We ran PBEsol on the band of the Si-O stretch of OH bonded to Si (the lower in wavenumber of 2 such; 3 modes per cell) at the reacting site after the step Ge-O-H* + HfCl4 → Ge-O-HfCl3* + HCl (earlier: GeCl4 binds at O-H and loses Cl as HCl, then H2O replaces the grafted group's Cl with OH, releasing HCl (three times)) on α-cristobalite SiO2(101) with 4.9 single silanols per nm² (1.6 nm² cell) (remark: not checked against measurements; the product may have lower forms; rough, from few k-points) and found that its IR band intensity per simulation cell (sum over both field directions parallel to the surface) is 630 km/mol.
We ran r2SCAN+rVV10 on the band of the rock of CH3 bonded to C (2 modes per cell) at the reacting site before the step Et* → CH2=CH2* + H* (earlier: Et is adsorbed alone) on bare Ru(0001) (1.0 nm² cell) (remark: not checked against measurements) and found that its IR band intensity per simulation cell (electric field along the surface normal) is 0.8 km/mol.
We ran r2SCAN+rVV10 on the band of the rock of CH3 bonded to N (the 2nd highest in wavenumber of 3 such; 2 modes per cell) at the reacting site before the step N-Hf(NH2)(NMe2)2* + NH3 → N-Hf(NH2)2(NMe2)* + HNMe2 (earlier: Hf(NMe2)4 binds at N-H and loses NMe2 as HNMe2, then NH3 replaces the grafted group's NMe2 with NH2, releasing HNMe2) on β-Si3N4(0001) with 6.0 NH2 and 6.0 NH per nm² (1.5 nm² cell) (remark: not checked against measurements) and found that its IR band intensity per simulation cell (electric field along the surface normal) is 3.4 km/mol.
We ran rev-vdW-DF2 on the band of the antisymmetric B-H stretch of BH2 bonded to two Ge (one mode per cell) at the reacting site after the step B2H6(g) → BH3* + BH3(g) (at two bonded surface atoms (bare Ge and bare Ge)) on Si(110) slab with H atoms on the remaining surface sites (1.3 nm² surface cell) (remark: not checked against measurements; the product may have lower forms) and found that its IR band intensity per simulation cell (electric field along the surface normal) is 2.0 km/mol.
We ran rev-vdW-DF2 on the band of the Ga-O stretch of O bonded to Ga and Mo (mixed with the Mo-O stretch of O bonded to Ga and Mo; one mode per cell) at the reacting site before the step O-H* + O-MoO2Cl* → (O)2MoO2* + HCl (earlier: MoO2Cl2 binds at O-H and loses Cl as HCl) on OH-terminated amorphous InGaZnO4 (6.9 OH nm⁻²) (1.2 nm² surface cell) (remark: not checked against measurements; one small patch, and a learned potential made the glass; less sure, as it couples to atoms that were held) and found that its IR band intensity per simulation cell (electric field along the surface normal) is 5.4 km/mol.
We ran PBEsol on the band of the antisymmetric C-H stretch of CH3 bonded to C (6 modes per cell) at the reacting site after the step SiH3(NiPr2) → SiH3* + NiPr2* on bare molybdenum (110) substrate (1.1 nm² surface cell) (remark: not checked against measurements; the product may have lower forms) and found that its IR band intensity per simulation cell (electric field along the surface normal) is 6.5 km/mol.